Calculated properties

According to rigid-ion Morse (force field), Ge1 O4 Si1 [I4₁md, #109] (ε_[001] = -2%, uniaxial) has an E_strain of 5.397 meV atom⁻¹ and a σ_uniaxial (tensile > 0) of -9.950 GPa.